## second intermediate in the aqueous cleavage of the Ge-O bond of Ge(OH)3-OSiH3 (a cluster model of SiGe's oxide) by HF, 6 further explicit waters, etchant at 1 mol/L, associative path; at this point: adduct
B3LYP-D4/C-PCM results
r(Ge–O_leaving): 2.013 Å
internuclear separation R(Ge–F) of the new bond: 1.835 Å
entering group–reaction centre–leaving group bond angle: 177 °

## fourth transition state in the aqueous cleavage of the Ge-O bond of Ge(OH)F2-OSiH3 (a cluster model of SiGe's oxide) by H2O2 (keeping its O-O bond), 3 further explicit waters, etchant at 1 mol/L, associative path; at this point: H transfer
B3LYP-D4/C-PCM results
r(Ge–O_leaving): 1.931 Å
absolute value of the imaginary frequency: 538 1/cm

## second transition state in the aqueous cleavage of the Ge-O bond of Ge(OH)3-OH by water, 3 further explicit waters, in pure water, associative path; at this point: 2 H transfers
B3LYP-D4/C-PCM results
r(Ge–O_leaving): 1.841 Å
absolute value of the imaginary frequency: 627 1/cm

## second transition state in the aqueous cleavage of the Ge-O bond of GeF3-OSi(OH)3 (a cluster model of a silicate of Ge) by HF2⁻, 3 further explicit waters, etchant at 1 mol/L, associative path; at this point: Ge-O forms
B3LYP-D4/C-PCM results
r(Ge–O_leaving): 1.776 Å
absolute value of the imaginary frequency: 73 1/cm
forming Ge–O bond distance: 3.115 Å
angle of the bond being formed to the leaving-group bond: 73 °